We ran r2SCAN meta-GGA on LiGe3P3 (space group Pbam) and found that its density is 3.66 g/cm³, its energy above competing phases is -2 meV/atom and its cohesive energy is 3.56 eV/atom.
When AlCd2CuSe4 (space group I-42m, no. 121) is calculated with r2SCAN+rVV10, the density is 5.31 g/cm³, the energy above competing phases is 13 meV/atom and the cohesive energy is 3.38 eV/atom.
When chalcopyrite AlLiTe2 is calculated with r2SCAN+rVV10, the density is 4.05 g/cm³, the energy above competing phases is -56 meV/atom and the cohesive energy is 3.42 eV/atom.
When Pd5MnSi (space group P4/mmm, no. 123) is calculated with r2SCAN meta-GGA, the density is 9.71 g/cm³, the energy above competing phases is 3 meV/atom, the cohesive energy is 4.60 eV/atom and the states at Fermi level is 0.25 per eV per atom.